Computed values

At the TASK level, interstitial O near the interface of amorphous ZrO2 on amorphous Al2O3 (5.3 Å into the amorphous ZrO2 from interface 1, bonded to 3 Zr at charge +2, bonded to 3 Zr at charge -2) (remark: one site in one model; a metastable level in HSE06; the glass itself may hold the carrier; the defect moves or rebonds away from this site; not converged with the cell's size; its depth differs with its charge; the same calculation in HSE06 missed its lab check) shows a Fermi level above the amorphous ZrO<sub>2</sub> VBM at which charge states +2 and +1 have equal formation energy of 0.31 eV.